First-principles data

- Y3Pd2Sn3 (#157), cadmium replacing palladium (Cd_Pd), sublattice concentration 1/6: PET-OMat-S (machine-learned potential) substitution energy 1.63 eV
- pentaniobium trisilicide (Nb5Si3) (#69), chromium replacing niobium (Cr_Nb) (4-fold site), sublattice concentration 1/20: DFT (PBEsol) substitution energy 0.78 eV
- layered perovskite distrontium ruthenate (#139), arsenic replacing oxygen (As_O) (next to 1 Ru), sublattice concentration 1/20: DFT (PBEsol) substitution energy 5.74 eV
- Cu3SiTe4 (I-42m), Li substituting for Cu (site 2 of 2), 1 in 12: DFT (r2SCAN) substitution energy -1.21 eV
- Nb2GaC MAX phase (P63/mmc), Al substituting for Ga, 1 in 8: vdW-DF-cx (remark: doubtful: it includes the strain energy of another functional's geometry) substitution energy 0.13 eV
- SrO2 (Cmcm), La substituting for Sr, 1 in 12: hybrid DFT (HSE06) (remark: doubtful: it includes the strain energy of another functional's geometry) substitution energy -1.82 eV
- MgCu2-type lanthanum dialuminide, germanium replacing aluminum (Ge_Al), sublattice concentration 1/16: DFT (r2SCAN) substitution energy -0.19 eV
- Cd2Zn4S5Se (Pm), Al substituting for Cd (next to 3 S and 1 Se), 1 in 4: hybrid DFT (HSE06) (remark: doubtful: it includes the strain energy of another functional's geometry) substitution energy 0.86 eV
- Ti3TaRu2 (#123), zirconium replacing tantalum (Zr_Ta), sublattice concentration 1/4: DFT (PBEsol) substitution energy 0.10 eV
- MgPtSn (P-62m), Ni substituting for Pt (next to 3 Mg and 6 Sn), 1 in 9: DFT-LDA (remark: doubtful: it includes the strain energy of another functional's geometry) substitution energy 0.69 eV
- Pd5AuAs (#123), platinum replacing palladium (Pt_Pd) (11-fold site), sublattice concentration 1/20: r2SCAN+SOC (remark: doubtful: it includes the strain energy of another functional's geometry) substitution energy 0.26 eV
- TiRhCu2 (I4/mmm), Sc substituting for Ti, 1 in 9: MACE-MPA-0 (machine-learned potential) substitution energy -0.35 eV